Computed values

W3ZrRb2O12 (#166) by DFT-r2SCAN → formation energy per atom -2.59 eV/atom
Zn8Pd (#139) by DFT-r2SCAN → formation energy per atom -0.14 eV/atom
Pu2Br4F (#166) by r2SCAN+rVV10 → formation energy per atom -2.33 eV/atom
Sc4NiTe (Pnma) by DFT-r2SCAN → formation energy per atom -0.63 eV/atom
Sc3Au2Ga3 (P-62m) by DFT-r2SCAN → formation energy per atom -0.69 eV/atom
CuPt2Ca8 (#8) by DFT-r2SCAN → formation energy per atom -0.41 eV/atom
Ag3Zn2Ga3 (P-1) by DFT-r2SCAN → formation energy per atom 0.06 eV/atom
Sc4CaO6 (#63) by DFT-r2SCAN → formation energy per atom -3.47 eV/atom